Simulation summary

TiC [Fm-3m], (210) surface, 15.5 Å slab, with a stepped cut in a cell of 4.33 × 9.68 Å, on one of the slab's two faces, for the C atom 0.11 Å below the outermost atom by r2SCAN meta-GGA (remark: may depend on the slab's thickness) => Bader charge -0.94 e, shortest C-C distance 1.371 Å
Mo(CH2CHCH2)3 adsorbed on Mo(110) with an O precoverage of 9.1 nm⁻², simulation cell of 1.75 nm² in the surface plane by optB88-vdW//rev-vdW-DF2 (remark: the same calculation in rev-vdW-DF2 missed its lab check on clean surfaces) => formation energy (against Mo(s), CH4(g) and H2(g)) 7.38 eV, change in adsorption energy from the clean surface (positive if weaker) 1.63 eV
amorphous Si2N2O with 1.7 NH2, 3.4 OH and 3.4 NH per nm², C atom (bonded to 3 F and C; one of 2 alike) of intact adsorbed hexafluoroacetylacetone (enol), coverage 0.85 per nm² by r2SCAN+rVV10 (remark: one small patch, and a learned potential made the glass; the surface is metastable, as it has a lower form; at best metastable, as a reacted form is lower) => shortest bond length C-F 1.34 Å, longest bond length C-F 1.35 Å, bond length C-C 1.51 Å, height above the adsorbate-free surface's top heavy atom 1.4 Å
alpha-cristobalite SiO2 (101) surface carrying 4.9 × 10¹⁴ single silanols/cm², band of the antisymmetric C-H stretch of CH3 bonded to C (4 modes per cell) at the reacting site after the step O-H* + Ru(EtCp)(dmpd) → O-Ru(dmpd)* + EtCpH (dmpd = 2,4-dimethylpentadienyl), lateral cell size 1.6 nm² by r2SCAN+rVV10 (remark: such values missed their lab check in r2SCAN+rVV10; the product may have lower forms) => harmonic wavenumber (intensity-weighted mean) 3084 cm-1, anharmonic wavenumber (Morse estimate) 2956 cm-1, harmonic wavenumber with D in place of H 2281 cm-1
F migration at Cu(100) (toward the bulk), the most weakly bound atom of an adsorbed layer of 5.1 F atoms/nm² (3 per cell), with the others left on the surface, from its most stable site on the surface to that 2.15 to 4.3 Å deep by BEEF-vdW on rescaled rev-vdW-DF2 geometries (remark: not checked against measurements; a lower route may have been missed; the saddle leads to a state with another adatom moved) => overall barrier (without zero-point energy) 2.84 eV
one adsorbed Re atom on the bare (10-10) surface of GaN by HSE06+D3(BJ)//r2SCAN+rVV10 (remark: the same calculation in r2SCAN+rVV10 missed its lab check on metal adatoms; the adatom is metastable, as it's lower once it enters or rearranges the surface) => adsorption energy from the free atom (negative if bound) -2.859 eV
Ru(C6H6) on Al-terminated RuAl(100) with 9.3 preadsorbed Al atoms per nm², simulation cell of 1.07 nm² in the surface plane by optB88-vdW//rev-vdW-DF2 (remark: the same calculation in rev-vdW-DF2 missed its lab check on clean surfaces) => formation energy (against Ru(s), CH4(g) and H2(g)) 4.71 eV, change in adsorption energy from the clean surface (positive if weaker) -0.78 eV
a-Ta2O5 with OH coverage of 4.7 nm⁻², C atom (in C5H16NSi, which has no bond to the surface; bonded to 3 H and N; C-N 1.49 Å) of reacted SiMe3(NMe2) (turned into C5H16NSi (with H from the slab, with no bond to the surface)), at a coverage of 0.79/nm² by r2SCAN ΔSCF on r2SCAN+rVV10 geometries (remark: its lab check passed, but had no case like this; one small patch, and a learned potential made the glass; the surface is metastable, as it has a lower form; other products may be lower) => core-level C 1s binding energy (from the vacuum level of the adsorbate-free surface, calibrated to one measured line) 291.04 eV
beta-Si3N4 [P63/m], S on N's site, 2c (on the threefold axis) N site, charge -1, no free-carrier scattering, 1e20 defects/cm³ by HSE06 (partly with r2SCAN force constants) + T-matrix and Boltzmann transport (remark: the same calculation in r2SCAN missed its lab check on dopants that give free carriers; this method makes the pure crystal's conductivity far too high) => mean phonon-defect scattering rate from the mass change alone (2 THz) 0.055 ns⁻¹, mean phonon-defect scattering rate from the mass change alone (3 THz) 0.40 ns⁻¹, mean phonon-defect scattering rate from the mass change alone (4 THz) 0.91 ns⁻¹, mean phonon-defect scattering rate from the mass change alone (6 THz) 11 ns⁻¹, mean phonon-defect scattering rate from the mass change alone (8 THz) 44 ns⁻¹, mean phonon-defect scattering rate from the mass change alone (12 THz) 26 ns⁻¹
a-GaZnO (Ga:Zn = 1:2), O atom (bonded to 1 Ga and 3 Zn; 3.78 Å from the defect) at an O vacancy holding two H (charge +2; as one H on metal and a hydroxyl; the missing O was bonded to 2 Ga and 1 Zn; nearest metals Ga at 1.9 Å, Ga at 1.9 Å, Ga at 2.9 Å, Zn at 3.0 Å and Zn at 3.3 Å) by HSE06 on r2SCAN geometries (remark: such values missed their lab check; a learned potential made the glass) => quadrupole coupling C_Q of ¹⁷O 2.89 MHz
single magnesium adatom at a close-packed step of Ni(100) by RPBE (remark: the same calculation in r2SCAN+rVV10 missed its lab check on barriers) => hopping barrier on the upper terrace 0.327 eV, hopping barrier along the step's foot 0.195 eV, barrier for descending the step by a hop, from its upper edge 0.601 eV, Ehrlich-Schwoebel barrier by a hop (descent saddle less terrace saddle) 0.331 eV, barrier for descending the step by exchange, from its upper edge 0.907 eV, Ehrlich-Schwoebel barrier by exchange (descent saddle less terrace saddle) 0.638 eV
a 5-atom Mn cluster on bare RuO2(110), lowest heaped or upright form by DFT (PBEsol) (remark: the slab's magnetism may be an artefact) => shortest Mn-Mn distance within the cluster 2.32 Å, shortest distance to a surface O atom 1.81 Å, net Bader charge on the cluster 3.14 e, net Hirshfeld spin moment on the cluster 2.7 μB, adhesion energy against the free cluster frozen in this shape (positive if bound) 12.64 eV
hydroxylated (0001) face of wurtzite-phase ZnO with bridging OH at an areal density of 5.6 nm⁻², band of the Hf-Cl stretch of Cl bonded to Hf (one mode per cell) at the reacting site after the step O-H* + HfCl4 → O-HfCl3* + HCl, lateral cell size 1.1 nm² by rev-vdW-DF2 (remark: such values missed their lab check in r2SCAN+rVV10; the slab has an unscreened polarization field; the product may have lower forms) => harmonic wavenumber 364 cm-1
moly disilicide (MoSi2) [I4/mmm, no. 139], F trapped at a vacancy of Si by r2SCAN meta-GGA (remark: not checked against measurements) => log10 of the vacancies per host atom needed to trap half of the F (100 °C) -57.1, log10 of the vacancies per host atom needed to trap half of the F (400 °C) -31.8, log10 of the vacancies per host atom needed to trap half of the F (800 °C) -20.0
trinickel silicide (Ni3Si) [Pm-3m, no. 221], zirconium incorporated on the silicon sublattice by r2SCAN meta-GGA => Bader charge of Zr 1.53 e, magnetic moment of Zr 0.02 μB, relaxation volume 9.8 Å³, shortest Zr-Ni distance 2.55 Å
baddeleyite (zirconium oxide), niobium–lanthanum complex (Nb(Zr)–La(Zr)), lowest-energy structure taken separately for each charge by r2SCAN meta-GGA (remark: the pair may not be bound; not checked against measurements) => relaxation volume (charge -2, Fermi level at the valence band top) 16.0 Å³, relaxation volume (charge -2, Fermi level at the conduction band bottom) 15.8 Å³
V_O near the GeO2/Ge(001) interface, 1.9 Å into the amorphous GeO2 from interface 1, total charge 0, reaction: Ge-Ge + H2O → Ge-OH + H-Ge by HSE06 hybrid DFT (remark: one path at one site in one model; may include a change elsewhere in the stack; not checked against measurements) => energy of the initial state relative to the neutral site alone and H2O in the gas -0.13 eV
the aqueous cleavage of the Si-O bond of SiF3-OSi(OH)3 (a cluster model of SiO2) by OH⁻, 4 further explicit waters, etchant at 1 mol/L, associative path by ωB97M-V/SMD//B3LYP-D4 (remark: this method missed its lab check; the change with temperature is unreliable) => Gibbs energy barrier at 80 °C (largest rise from the reactants or any minimum reached first) 68.0 kJ/mol, log10 of the Eyring rate per bond in s⁻¹ (80 °C, 1 mol/L of etchant) 2.8
hydroxylated MgO(111) (13.1 bridging OH/nm²), surface O atom (bonded to H and 3 Mg, and to In of the adsorbate; donating 2 H bonds to O; 0.2 Å above the adsorbate-free surface's top heavy atom) beside intact adsorbed InMe3, at a coverage of 1.09/nm² by PBEsol ΔSCF on r2SCAN+rVV10 geometries (remark: its lab check passed, but had no case like this) => core-level O 1s binding energy (from the vacuum level of the adsorbate-free surface, calibrated to one measured line) 534.30 eV, core-level O 1s binding-energy shift (relative to the substrate's own line) 1.94 eV
gallium(III) phosphide (GaP), copper incorporated on the gallium sublattice, charge 0, spin 1, about C3v symmetry, nucleus: P with 1 Cu at 2.27 Å and 3 Ga at 2.34 Å, 2.27 Å from the atom with the most spin by r2SCAN on HSE06 geometries (remark: sensitive to the k-mesh; rough, as it's sensitive to the k-mesh; the isotropic part lacks core polarization) => isotropic ³¹P hyperfine coupling a 1.53 MHz, axial ³¹P hyperfine coupling b (A∥ = a + 2b) -4.93 MHz
wurtzite Al0.75Sc0.25N with silicon substituted on 6.25% of cation sites and a compensating cation-vacancy concentration of 2.08% of cation sites, (0001) epitaxial film, -2% biaxial strain, alloy modeled by one Al32Sc12Si3N48 SQS, polarization reversal of 48 formula units along the lowest path found without constraints by DFT (PBEsol) (remark: not checked against measurements) => switching barrier 70.5 meV per formula unit
dicobalt silicide (Co2Si) [Pnma, no. 62], randomly placed Co atoms on Si sites, 19% of Si sites or 6.2 defects per 100 total sites, initial magnetic moments parallel by LDA on PBEsol geometries (remark: any ferromagnetism of this host is weak, and may not be real) => mean size of an atom's magnetic moment 0.47 μB, largest size of an atom's magnetic moment 1.62 μB
zirconium trialuminide (ZrAl3) [I4/mmm, no. 139], (100) surface, D023 structure, 16.0 Å slab, relaxed in the 1×1 cell, cut between atomic planes 2.00 Å apart, with Zr and Al outermost on both sides, for the outermost Al atom by r2SCAN meta-GGA => outward displacement from the bulk site 0.15 Å, lateral displacement from the bulk site 0.00 Å, Bader charge -0.11 e, shortest Al-Al distance 2.911 Å
a-InZnO (In:Zn = 2:1), In atom (bonded to 6 O; 3.60 Å from the defect) at an O vacancy holding one H (charge +1; as H on metal; the missing O was bonded to 4 In; nearest metals In at 1.9 Å, In at 2.1 Å, In at 2.4 Å, In at 2.6 Å and In at 3.3 Å) by r2SCAN meta-GGA (remark: such values missed their lab check, which had only other elements; a learned potential made the glass) => quadrupole coupling C_Q of ¹¹⁵In -128 MHz, field-gradient asymmetry η 0.62
bare rutile-phase TiO2 (110) substrate, adsorbed product of the step H2S → SH* + H* (H2S dissociates at a bond to H), at a coverage of 0.87/nm² by r2SCAN on r2SCAN+rVV10 geometries (remark: the product may have lower forms) => shift of the vacuum level by the adsorbate (relative to the adsorbate-free surface) -0.12 eV
C-substituted BP (F-43m, 1.56% C occupancy on the P site, 6.7×10²⁰ cm⁻³), non-SOC calculation, ordered array of neutral impurities, host at its undoped r2SCAN lattice constants by LAK on r2SCAN geometries (remark: not checked against measurements) => Fermi level below the valence band edge (undoped host with as many holes in jellium) 0.231 eV
hydroxylated rutile SnO2(110), with 4.7 terminal OH and 4.7 bridging OH per nm², reaction O-H* + AlMe3 → O-AlMe2* + CH4 (first ligand exchange), 1.29 nm² cell by r2SCAN+rVV10 (remark: other bonds change too; sensitive to the slab's thickness) => Bader charge of the reacting H atom at the transition state 0.52 e, Bader charge of the reacting Al atom at the transition state 2.43 e, Bader charge of the reacting C atom at the transition state -0.67 e
the reaction IrF6* → IrF5* + F* on Al/Ir-terminated IrAl(110) precovered with 2.9 CH3CH(CH2)CH3 per nm², 1.02 nm² cell by rev-vdW-DF2 (remark: this method missed its lab check on clean surfaces' barriers; any barrier to entering the layer is left out) => energy of the transition state relative to the gas-phase reactant -5.15 eV
β-Ga2O3 [C2/m], S on O's site next to a vacancy of O, charge +1, spin 1/2, on the O site with 3 Ga at a mean 1.91 Å and the O site with 3 Ga at a mean 1.91 Å, about C1 symmetry, nucleus: Ga with 5 O at 1.90 to 2.05 Å, 3.43 Å from the atom with the most spin by r2SCAN on HSE06 geometries (remark: this charge is never the stable one; the isotropic part lacks core polarization; in a test radical the isotropic part was over 25% off the all-electron value) => isotropic ⁶⁹Ga hyperfine coupling a 231 MHz, axial ⁶⁹Ga hyperfine coupling b (A∥ = a + 2b) 13.1 MHz
the reaction SiFCH3* → SiCH3* + F* on Si/Ti-terminated Ti5Si3(0001) by rev-vdW-DF2 (remark: not checked against measurements; the program warned about an electronic state) => reaction energy (each species adsorbed separately) -0.92 eV
pentamolybdenum trisilicide (Mo5Si3) [I4/mcm, no. 140], W5Si3-type crystal, [001] tensile test, cell otherwise free to relax by DFT (PBEsol) (remark: past the first instability in r2SCAN) => true tensile stress (at 40% tensile strain) 31.5 GPa, true tensile stress (at 42.5% tensile strain) 31.1 GPa, true tensile stress (at 45% tensile strain) 30.4 GPa
aqueous cleavage of the Si-O bond of Si-OH at a corner of the cube Si8O12, whose other corners bear H (a cluster model of SiO2) by HF2⁻, explicit solvation by 3 further H2O, 1 mol dm⁻³ etchant, by an associative mechanism by B3LYP-D4/C-PCM (remark: this method missed its lab check) => Gibbs energy rise at 25 °C (between the two points that set ωB97M-V's barrier) 64.1 kJ/mol